Calculated properties

With r2SCAN-D4//ωB97X-D3(BJ), we obtain for dissociative electron attachment to gas-phase SF4Br yielding Br⁻ and SF4 (remark: not checked against measurements; a species has a lower, rearranged form; the neutral has a lower form) a thermochemical threshold energy at 0 K of -3.64 eV. Calculations on Br⁺ fragment ion production via e⁻ + NHBr → NH + Br⁺ + 2e⁻ in the gas phase with r2SCAN-D4//ωB97X-D3(BJ) (remark: not checked against measurements) yield a thermochemical threshold energy at 0 K of 14.11 eV. With B2GP-PLYP-D3(BJ)//ωB97X-D3(BJ), we obtain for the dissociative attachment process e + C2F4 → F + C2F3⁻ in the gas phase (parent molecule: tetrafluoroethylene) (remark: not checked against measurements) a thermochemical threshold energy at 0 K of 3.05 eV. With CCSD(T)//ωB97X-D3(BJ), we obtain for the gas-phase dissociative ionization e⁻ + LaH(OMe)2 → La(OMe)2 + H⁺ + 2 e⁻ (remark: not checked against measurements) a thermochemical threshold energy at 0 K of 16.36 eV. Calculations on the gas-phase dissociative electron attachment e⁻ + nacnac → CH3NC(CH3)CHC(CH3)N + CH3⁻ (parent molecule: the neutral radical of the N,N'-dimethyl-2,4-pentanediiminato ligand) with r2SCAN-D4//ωB97X-D3(BJ) (remark: not checked against measurements) yield a thermochemical threshold energy at 0 K of 2.86 eV. Calculations on gas-phase SiF2⁺ production via e⁻ + SiF2(SH) → SiF2⁺ + SH + 2e⁻ with PBE0-D3(BJ)//ωB97X-D3(BJ) (remark: not checked against measurements) yield a thermochemical threshold energy at 0 K of 12.57 eV. Calculations on the gas-phase dissociative electron attachment e⁻ + Ta(O)Me → TaO + CH3⁻ with ωB97M-V//ωB97X-D3(BJ) (remark: not checked against measurements; spin-contaminated) yield a thermochemical threshold energy at 0 K of 2.55 eV. Calculations on H⁺ fragment ion production via e⁻ + AlH2(OH2) → AlH(OH2) + H⁺ + 2e⁻ in the gas phase with r2SCAN-D4//ωB97X-D3(BJ) (remark: not checked against measurements; a structure keeps a stray imaginary mode) yield a thermochemical threshold energy at 0 K of 16.15 eV. With r2SCAN-D4//ωB97X-D3(BJ), we obtain for LiCl(g) + e⁻ → Li⁻(g) + Cl(g) (remark: not checked against measurements) a thermochemical threshold energy at 0 K of 4.28 eV. With CCSD(T)//ωB97X-D3(BJ), we obtain for the process e⁻ + SnH2(OH)2 → SnH2(OH) + OH⁻ (dissociative attachment, gas phase) (remark: not checked against measurements) a thermochemical threshold energy at 0 K of 2.25 eV. Calculations on the gas-phase dissociative electron attachment e⁻ + RuCp(SiH3)(CO)2 → RuCp(CO)2⁻ + SiH3 with B2GP-PLYP-D3(BJ)//ωB97X-D3(BJ) (remark: not checked against measurements) yield a thermochemical threshold energy at 0 K of 1.19 eV. Calculations on the gas-phase ion-pair formation e⁻ + As2H4 → AsH2⁺ + AsH2⁻ + e⁻ (parent molecule: diarsane) with ωB97M-V//ωB97X-D3(BJ) (remark: not checked against measurements) yield a thermochemical threshold energy at 0 K of 10.09 eV.